the reaction Ir(EtCp)(chd)* → Ir(cyclo[C(CHCH3)CHCHCHCH])(chd)* + H* on Ir(111) precovered with 1.2 (EtCp) per nm², 1.61 nm² cell, chd: 1,3-cyclohexadiene by harmonic transition-state theory on optB88-vdW//rev-vdW-DF2 (remark: the same calculation in rev-vdW-DF2 missed its lab check on clean surfaces' barriers; any barrier to entering the layer is left out; may be too fast, as any rise to the separated fragments isn't counted) → log10(reaction probability per collision from the gas) at 300 °C, site blocking by the layer ignored -1.2
Ru(acac)3* → Ru(acac)2* + acac* on H-precovered Ru(0001) (7.5 H/nm²), 1.59 nm² cell, acac: acetylacetonate by harmonic transition-state theory on optB88-vdW//rev-vdW-DF2 (remark: the same calculation in rev-vdW-DF2 missed its lab check on clean surfaces' barriers; any barrier to entering the layer is left out; DFT didn't follow the whole path; may be too fast, as any rise to the separated fragments isn't counted) → log10(reaction probability per collision from the gas) at 300 °C, site blocking by the layer ignored 0.0
the reaction RhCl(PF3)2* → RhCl(PF3)* + PF3* on Rh(111) precovered with 5.1 C2H5 per nm², 1.57 nm² cell by harmonic transition-state theory on RPBE//rev-vdW-DF2 (remark: may be too fast, as any rise to the separated fragments isn't counted) → log10(reaction probability per collision from the gas) at 300 °C, site blocking by the layer ignored -19.4
decomposition of surface-bound SiH4 to surface-bound SiH3 and H on Mo(110) with 7.1 coadsorbed F atoms per nm², slab cell with a surface area of 1.12 nm² by harmonic transition-state theory on r²SCAN+rVV10//rev-vdW-DF2 (remark: the same calculation in rev-vdW-DF2 missed its lab check on clean surfaces' barriers; the layer rearranges into a higher form than its reference, and a lower one may exist) → log10(reaction probability per collision from the gas) at 300 °C, site blocking by the layer ignored 0.0
the reaction C2H4* → CH2CH* + H* on Al/Sc-terminated Al3Sc(111) precovered with 13.8 N per nm², 1.16 nm² cell by harmonic transition-state theory on RPBE//rev-vdW-DF2 (remark: the layer has a lower arrangement that the search missed; the barrier may be too high, as the path starts above the reactants' lowest state; the surface itself rearranges; counts from the reactant's rearranged layer; the top may be too high, as its layer is in a higher form than the reactant's; the layer is metastable) → log10(reaction probability per collision from the gas) at 300 °C, site blocking by the layer ignored -17.8
SiH2Cl2(ad) → SiHCl2(ad) + H(ad) on Co/Si-terminated CoSi(100) precovered with 20.5 × 10¹⁴ Co atoms/cm², slab cell with a surface area of 1.17 nm² by harmonic transition-state theory on RPBE//rev-vdW-DF2 (remark: the saddle is mainly another motion than the bond's breaking; further bonds break past the saddle) → log₁₀ of the surface reaction probability per collision from the gas phase at 300 °C -7.2
reaction Cu(hfac)2* → Cu(hfac)* + hfac* on Al-terminated θ-CuAl2(001) precovered with 2.7 C2H5 per nm², 1.83 nm² cell, hfac: hexafluoroacetylacetonate by harmonic transition-state theory on rev-vdW-DF2 (remark: this method missed its lab check on clean surfaces' barriers; the surface itself rearranges; DFT didn't follow the whole path; may be too fast, as any rise to the separated fragments isn't counted) → log10(reaction probability per collision from the gas) at 300 °C, site blocking by the layer ignored 0.0
the reaction Si2H6* → SiH3SiH2* + H* on Si-terminated tetragonal MoSi2(112) precovered with 19.4 Mo per nm², 1.24 nm² cell by harmonic transition-state theory on optB88-vdW//rev-vdW-DF2 (remark: the same calculation in rev-vdW-DF2 missed its lab check on clean surfaces' barriers; the surface itself rearranges; the layer rearranges into a lower form than its reference; only an estimate, as no saddle converged) → log₁₀ of the surface reaction probability per collision from the gas phase at 300 °C 0.0